Computed values

Crystal; Case; Method; Remark; Core-level O 1s binding-energy shift (relative to O bonded to C and Si in gaseous APTES) [eV]
OH-terminated α-cristobalite SiO2(101) bearing 4.9 single Si–OH groups per square nanometer; "O atom (in a molecule with no bond to the surface; bonded to C and Si; one of 2 alike) of intact adsorbed (3-aminopropyl)triethoxysilane, coverage 0.61 per nm²"; PBEsol ΔSCF on r²SCAN+rVV10 geometries; not checked against measurements; 0.05